{"formula": "RbCaPSe4", "sg": "P21/m, #11", "xc": "r²SCAN+rVV10", "CBM effective mass [m_0]": 0.69}
{"formula": "Cs2TeSe4", "sg": "C2/m, #12", "xc": "r²SCAN+rVV10", "CBM effective mass [m_0]": 0.55}
{"formula": "MnSnF6", "sg": "Fm-3m, #225", "xc": "r²SCAN+U", "CBM effective mass [m_0]": 0.59}
{"formula": "Cs2CuVS4", "sg": "Fddd, #70", "xc": "r²SCAN+rVV10", "CBM effective mass [m_0]": 3.00}